Simulation summary

| compound | symmetry | functional | remark | electron effective mass [mₑ] |
|---|---|---|---|---|
| sodium chromite (NaCrO2) | C2/m | GGA-PBEsol | doubtful | 1.52 |